Calculated properties

GeSi$_2$O$_6$ in C2, no. 5, (001)-plane biaxial strain: -1% by PBE → distance from Ge to its farthest first-shell neighbor 1.754 Å, strain perpendicular to the (001) plane 0.368 %
Pb$_2$ZrGeN$_4$ in Cm, no. 8, pressure: 20 GPa by PBEsol → distance from Ge to its farthest first-shell neighbor 1.832 Å, relative volume change -15.29 %
Ga$_2$Al$_2$GeO$_8$ in C2/m, no. 12, pressure: 6 GPa by PBEsol → distance from Ge to its farthest first-shell neighbor 1.938 Å, relative volume change -3.649 %
GeSi3O8 in P2/m, -1.2% uniaxial strain along [100] by PBE → distance from Ge to its farthest first-shell neighbor 1.947 Å, mean ε$_{trans}$ 0.340 %
Pt$_4$SiGe$_3$ in Pm, no. 6, (100)-plane biaxial strain: +1% by PBEsol → distance from Ge to its farthest first-shell neighbor 2.993 Å, strain perpendicular to the (100) plane -1.048 %
HfPtGe2 in Pmn21, +1% biaxial strain in the (001) plane by r2SCAN → distance from Ge to its farthest first-shell neighbor 2.850 Å, strain perpendicular to the (001) plane -1.056 %
GeSi$_2$N$_4$ in Pm, no. 6, (100)-plane biaxial strain: -2.4% by PBE → distance from Ge to its farthest first-shell neighbor 1.862 Å, strain perpendicular to the (100) plane 1.829 %
Ge$_3$SiO$_8$ in C2/m, no. 12, uniaxial strain ∥ [001]: -1% by r2SCAN → distance from Ge to its farthest first-shell neighbor 1.909 Å, mean ε$_{trans}$ 0.322 %
monoclinic CoGe, (001)-plane biaxial strain: +2.4% by PBEsol → distance from Ge to its farthest first-shell neighbor 2.559 Å, strain perpendicular to the (001) plane -1.431 %
Na$_2$GeO$_3$ in Cmc2$_1$, no. 36 by r2SCAN → distance from Ge to its farthest first-shell neighbor 1.826 Å
Sn$_2$HfGeSi$_2$N$_8$ in Pm, no. 6, (001)-plane biaxial strain: +1.6% by LDA → distance from Ge to its farthest first-shell neighbor 1.907 Å, strain perpendicular to the (001) plane -1.283 %
SnGe$_2$SeTe$_2$ in Imm2, no. 44, (001)-plane biaxial strain: +2.4% by PBE → distance from Ge to its farthest first-shell neighbor 3.325 Å, strain perpendicular to the (001) plane -1.614 %
Ge$_2$BiSbTeSe$_4$ in Cm, no. 8, (100)-plane biaxial strain: -3.6% by PBE → distance from Ge to its farthest first-shell neighbor 2.846 Å, strain perpendicular to the (100) plane 3.509 %
VW$_3$Ge$_2$Si$_6$ in Cm, no. 8, (100)-plane biaxial strain: +2% by PBEsol → distance from Ge to its farthest first-shell neighbor 2.736 Å, strain perpendicular to the (100) plane -0.743 %
ZrSi2-type HfGe$_2$ by PBEsol → distance from Ge to its farthest first-shell neighbor 2.855 Å
PdPtGeSi in Pm, no. 6, uniaxial strain ∥ [001]: -2.4% by r2SCAN → distance from Ge to its farthest first-shell neighbor 2.923 Å, mean ε$_{trans}$ 0.836 %
Mg$_2$GeSiN$_4$ in Pc, no. 7, uniaxial strain ∥ [001]: -1.5% by PBE → distance from Ge to its farthest first-shell neighbor 1.883 Å, mean ε$_{trans}$ 0.398 %
Li$_8$SiGeO$_8$ in Amm2, no. 38, uniaxial strain ∥ [010]: +0.5% by PBE → distance from Ge to its farthest first-shell neighbor 1.792 Å, mean ε$_{trans}$ -0.115 %
Pt$_4$Ni$_2$Ge$_3$ in Amm2, no. 38, uniaxial strain ∥ [001]: +0.5% by PBEsol → distance from Ge to its farthest first-shell neighbor 2.695 Å, mean ε$_{trans}$ -0.244 %
GeF$_2$ in Pnma, no. 62, (001)-plane biaxial strain: +1.5% by PBE+D3(BJ) → distance from Ge to its farthest first-shell neighbor 1.996 Å, strain perpendicular to the (001) plane -1.193 %
Ca$_2$Mg$_2$HfScGe$_4$ in Amm2, no. 38, (001)-plane biaxial strain: +0.8% by PBEsol → distance from Ge to its farthest first-shell neighbor 3.048 Å, strain perpendicular to the (001) plane -0.359 %
SnGe$_3$HfSiN$_8$ in Pm, no. 6, uniaxial strain ∥ [100]: +0.75% by PBE → distance from Ge to its farthest first-shell neighbor 1.934 Å, mean ε$_{trans}$ -0.232 %
orthorhombic MgGeN2 in Pna21, -2.25% biaxial strain in the (001) plane by PBE → distance from Ge to its farthest first-shell neighbor 1.881 Å, strain perpendicular to the (001) plane 1.313 %
Pt2Ni2SiGe3 in Pm, +1.5% biaxial strain in the (001) plane by PBEsol → distance from Ge to its farthest first-shell neighbor 2.825 Å, strain perpendicular to the (001) plane -1.709 %
Pt2GeSi in Pmc21, +2% biaxial strain in the (001) plane by PBEsol → distance from Ge to its farthest first-shell neighbor 2.970 Å, strain perpendicular to the (001) plane -2.086 %
Pt2Ni2GeSi3 in Pm, +1% uniaxial strain along [010] by PBEsol → distance from Ge to its farthest first-shell neighbor 2.828 Å, mean ε$_{trans}$ -0.374 %
Ni$_2$GeSi in Pmc2$_1$, no. 26, uniaxial strain ∥ [100]: +3% by PBEsol → distance from Ge to its farthest first-shell neighbor 2.428 Å, mean ε$_{trans}$ -1.283 %
Y$_2$Al$_2$GeSi in Amm2, no. 38, pressure: 16 GPa by PBEsol → distance from Ge to its farthest first-shell neighbor 2.903 Å, relative volume change -12.39 %
WGeSi in Cm, no. 8, uniaxial strain ∥ [100]: +2.4% by PBEsol → distance from Ge to its farthest first-shell neighbor 2.784 Å, mean ε$_{trans}$ -0.387 %
SnSi$_3$C$_2$Ge$_2$ in Pmm2, no. 25, uniaxial strain ∥ [010]: +0.75% by PBEsol → distance from Ge to its farthest first-shell neighbor 2.438 Å, mean ε$_{trans}$ -0.224 %
Ge$_2$Si in Imm2, no. 44, pressure: 2 GPa by PBEsol → distance from Ge to its farthest first-shell neighbor 2.434 Å, relative volume change -2.411 %
PtNiGe2 in Pmc21, -0.8% biaxial strain in the (001) plane by PBE → distance from Ge to its farthest first-shell neighbor 2.953 Å, strain perpendicular to the (001) plane 0.905 %